Simulation summary

Calculations on GaAl3P2As2 [Amm2] with GFN1-xTB (tight binding) yield a B_0 of 67 GPa. With PBEsol, we obtain for La2 Mg3 Pd2 [#12] a B_0 of 62 GPa. With PET-OMat-S (machine-learned potential), we obtain for ScHf4N4 [I4/m] a B_0 of 198 GPa. With r²SCAN, we obtain for Bi1 In1 Pd4 Sb2 [#44] a B_0 of 110 GPa. Calculations on CsRbNaYCl6 [F-43m] with PBEsol yield a B_0 of 21 GPa. Calculations on Co3 Cr1 [#221] with PBEsol yield a B_0 of 198 GPa. Calculations on Ag3 Co1 Cu3 Ru1 [#10] with MACE-MPA-0 (machine-learned potential) yield a B_0 of 128 GPa. With PET-OMat-S (machine-learned potential), we obtain for Au3 Ba1 Si1 [#107] a B_0 of 70 GPa.